| crystal | space group | case | functional | ionization energy [eV] |
|---|---|---|---|---|
| Zn2AuInTe4 (zinc gold indium telluride) | I-42m | (102) facet | r²SCAN+rVV10 | 5.26 |
| Ag2NbSbO6 | R-3 | (01-18) surface | r²SCAN | 6.40 |
| Cs6Ti2O7 | P21/c | (101) surface | r²SCAN | 3.16 |
| Ga2Se5 (gallium selenide) | P21212 | (010) facet | r²SCAN | 5.67 |
| BeMoO4 (beryllium molybdate) | F-43m | (100) facet | r²SCAN | 8.73 |
| ordered Sr0.5Ca0.5O2 | C2 | (10-1) facet | r²SCAN | 4.73 |
| Te2Se | P2/c | (010) facet | r²SCAN | 5.41 |
| CoAlB2O6 | P21/c | (21-1) facet, NSP calculation | r²SCAN | 7.03 |
| KCuO2 (potassium cuprate(III)) | Pmmm | (100) facet | r²SCAN | 2.87 |
| HfZr2N4 (hafnium zirconium nitride) | Imma | (110) facet | r²SCAN | 4.66 |
| GdYAl2O6 (gadolinium yttrium aluminum oxide) | Pmn21 | (010) facet | r²SCAN | 6.39 |
| HfSnO4 | P2/c | (111) surface | r²SCAN | 7.20 |